First-principles data

m-zirconium oxide, gallium–lanthanum defect pair (Ga_Zr–La_Zr), charge -1, spin 1/2, about C1 symmetry, nucleus: Ga with 5 O at 1.91 to 2.05 Å, part of the defect, 2.89 Å from the atom with the most spin / r2SCAN on HSE06 geometries (remark: this charge is never the stable one) / C_Q(⁶⁹Ga) -11.7 MHz / site spin magnetisation (Voronoi-cell integration) -0.004 electrons
nitrogen on the oxygen site near the Al2O3/Al0.25Ga0.75N(0001) interface, Al2O3/Al0.25Ga0.75N interface #2 (N-polar, (000-1)), 2.9 Å on the amorphous Al2O3 side, bonded to 3 Al / DFT-HSE06 (remark: one site in one model; this method missed its lab check) / trap energy E_T − E_V for the 0/-1 transition, with respect to the Al0.25Ga0.75N valence band 1.89 eV / E_CBM(Al0.25Ga0.75N) − ε(0/-1) 1.82 eV / thermodynamic transition level ε(0/-1) relative to the valence band maximum of amorphous Al2O3 2.69 eV / E_C − E_t (0/-1, a-Al2O3) 2.74 eV
4H-carborundum, aluminum–chlorine defect pair (Al_Si–Cl_C), 4H polytype, charge +1, spin 1/2, on the hexagonal site of C and the hexagonal site of Si, about Cs symmetry, nucleus: Si with 4 C at 1.88 to 1.90 Å and 1 Si at 2.62 Å, 2.62 Å from the atom with the most spin, mean of 2 alike / DFT-HSE06 / site spin magnetisation (Voronoi-cell integration) 0.051 electrons / net s-electron spin within the atom's projector augmented-wave sphere 0.003 electrons / p-projected spin magnetization within the atom's PAW sphere 0.002 electrons / integrated d spin density inside the atomic PAW sphere 0.013 electrons
clean (100) surface of MgO, one impact of a neutral 35 eV Ar atom, incident along the normal, aimed at a point 0.1 Å from the middle of the widest gap between the top atoms, on a line that passes 1.40 Å from O at the top and 1.45 Å from Mg at the top, slab at 0 K, at the moment of the greatest force on the projectile / PBEsol on r2SCAN geometries (remark: not checked against measurements; one trajectory, not a mean) / E_pot relative to the resting slab plus the isolated projectile 14.11 eV